When CoS2 (Pa-3) is measured, the saturation moment per atom is 0.28 μB (pyrite). CoS2 (Pa-3) was studied in LAK, where its net magnetic moment μ equals 0.33 μ_B/atom.

LiMn2S4 (Fd-3m) was studied in PBE, where its net magnetic moment μ equals 0.72 μ_B/atom.

orthorhombic AgCu$_{3}$O$_{12}$V$_{4}$ (Immm) was studied in r2SCAN, where its net magnetic moment μ equals 0.00 μ_B/atom.

hexagonal CoFe$_{2}$Mn (P$\bar{6}$m2) was studied in PBEsol (remark: doubtful), where its net magnetic moment μ equals 0.58 μ_B/atom.

orthorhombic BiKO$_{6}$Ru$_{2}$ (Imm2) (-4.5% uniaxial strain along [001], other dimensions held) was studied in rSCAN, where its net magnetic moment μ equals 0.40 μ_B/atom.

Within LDA, tetragonal CrTe$_{2}$Tl (P4/mmm) is found to have a net magnetic moment μ of 1.04 μ_B/atom.

Within LDA, tetragonal KMnP (P4/nmm) (at 2 GPa) (remark: not the ground state) is found to have a net magnetic moment μ of 0.51 μ_B/atom.

Within MS2, Cr2SeTe (P4mm) is found to have a net magnetic moment μ of 0.13 μ_B/atom.

Within PBEsol, CsCl-type CoHf is found to have a net magnetic moment μ of 0.33 μ_B/atom.

Within PBE, tetragonal Co$_{3}$Fe$_{4}$Ni (I4/mmm) (+1.2% biaxial strain in the (100) plane) is found to have a net magnetic moment μ of 2.14 μ_B/atom.

tetragonal Co$_{7}$Cu (P4/mmm) (-1.5% biaxial strain in the (001) plane) was studied in r2SCAN, where its net magnetic moment μ equals 1.58 μ_B/atom.

Experiment gives Co (hexagonal) a saturation moment per atom of 1.715 μB (saturation moment at 0 K). Within WC, Co (Fd-3m) (remark: doubtful) is found to have a net magnetic moment μ of 1.64 μ_B/atom.